bare TiN(100), surface Ti atom (bonded to 5 N, and to N of the adsorbate; 0.1 Å below the adsorbate-free surface's top heavy atom; one of 2 alike) beside intact adsorbed SiH(NMe2)3, coverage 0.86 per nm²
functional: r2SCAN ΔSCF on r2SCAN+rVV10 geometries
remark: its lab check passed, but had no case like this; its calibration, in a metal, may not carry over
core-level Ti 2p3/2 binding energy (from the Fermi level, calibrated to one measured line): 454.74 eV